Calculated properties

crystal  case  theory  remark  log₁₀ of the uptake-rate ratio of TiN(100) to Si₃N₄ at 250 °C
clean TiN(100) vs. amorphous Si₃N₄ (4.3 NH₂/nm², 4.3 NH/nm²)  initial uptake of (2,4-dimethylpentadienyl)(ethylcyclopentadienyl)ruthenium after the inhibitor bis(dimethylamino)dimethylsilane (100 Pa; a layer with a one-molecule gap in each cell wherever it stays), precursor at 10 Pa  transition-state theory on r²SCAN+rVV10 (no better than guessing on published processes)  this method missed its lab check on sticking probabilities; first steps on ideal surfaces, not a film's selectivity; one patch of a glass that a learned potential made; the slab has a lower form; this approach missed its lab check on selectivity; uptake on Si3N4 may be too low; uptake on TiN(100) is rough  -3.0